DFT results

| Crystal | Space group | System | experiment | Theory | Remark | Result |
|---|---|---|---|---|---|---|
| elpasolite Cs2NaSbCl6 | - | O_i^0, 30-atom cell | - | DSH | - | theoretical width of the largest electronic gap close to EF 5.306 eV; theoretical energy of the lowest unoccupied state relative to the highest occupied state 5.306 eV |
| monoclinic InVO4 | C2/m, no. 12 | Nb_In (site 1 of 2), 25% Nb | - | LDA | doubtful | theoretical width of the largest electronic gap close to EF 2.547 eV |
| chalcopyrite CuGaSe2 | I-42d, no. 122 | Ti_Cu, 1 in 8 | undoped CuGaSe2 (chalcopyrite, I-42d): band gap = 1.68 eV | HISS | doubtful: the moment doesn't fit the electron count, so bands are partly filled on this k-mesh | theoretical width of the largest electronic gap close to EF 1.879 eV; theoretical energy of the lowest unoccupied state relative to the highest occupied state 0.000 eV; total spin moment ms of the cell 2 Bohr magnetons; largest local magnetic moment (spin contribution) 1.649 Bohr magnetons |
| ZrGeO4 | I41/a | Fe substituting for Ge, 1 in 8 | - | r2SCAN | - | theoretical width of the largest electronic gap close to EF 1.140 eV; theoretical energy of the lowest unoccupied state relative to the highest occupied state 1.140 eV |
| Cd3HgSeTe3 | P1, no. 1 | - | - | SOGGA11-X | - | theoretical width of the largest electronic gap close to EF 2.502 eV; theoretical energy of the lowest unoccupied state relative to the highest occupied state 2.502 eV |
| ScInAlN3 | P2/m, no. 10 | V_In^0 (site 2 of 2), 48-atom cell | - | DD-RSH-CAM | doubtful: the moment doesn't fit the electron count, so bands are partly filled on this k-mesh | theoretical width of the largest electronic gap close to EF 1.826 eV; theoretical energy of the lowest unoccupied state relative to the highest occupied state 0.000 eV; total spin moment ms of the cell 1.5 Bohr magnetons; largest local magnetic moment (spin contribution) 0.259 Bohr magnetons |
| Zn5S2SeTe2 | R3m, no. 160 | V_S^0 (site 2 of 2), 40-atom cell | - | GW (G0W0@r²SCAN) | - | theoretical width of the largest electronic gap close to EF 1.136 eV; theoretical energy of the lowest unoccupied state relative to the highest occupied state 1.136 eV |
| In2GaAl3As6 | P3m1, no. 156 | - | - | mBEEF | - | theoretical width of the largest electronic gap close to EF 0.843 eV; theoretical energy of the lowest unoccupied state relative to the highest occupied state 0.843 eV |
| stannite Cu2ZnGeS4 | I-42m, no. 121 | Bi_Zn, 1 in 4 | undoped Cu2ZnGeS4 (stannite, I-42m): band gap = 2.25 eV (300 K, direct) | HSE06 | - | theoretical width of the largest electronic gap close to EF 1.069 eV; theoretical energy of the lowest unoccupied state relative to the highest occupied state 0.000 eV |
| In2Al5P2As5 | R3m, no. 160 | - | - | PBEsol | - | theoretical width of the largest electronic gap close to EF 0.764 eV; theoretical energy of the lowest unoccupied state relative to the highest occupied state 0.764 eV |
| Ba2PN3 | P-1, no. 2 | Pb_Ba (11-fold site), 1 in 12 | - | r2SCAN | - | theoretical width of the largest electronic gap close to EF 2.336 eV; theoretical energy of the lowest unoccupied state relative to the highest occupied state 2.336 eV |
| chalcopyrite ZnSnP2 | I-42d, no. 122 | Co_Sn, 1 in 8 | undoped ZnSnP2 (I-42d): band gap = 1.62 eV | MGGAC | - | theoretical width of the largest electronic gap close to EF 0.429 eV; theoretical energy of the lowest unoccupied state relative to the highest occupied state 0.000 eV |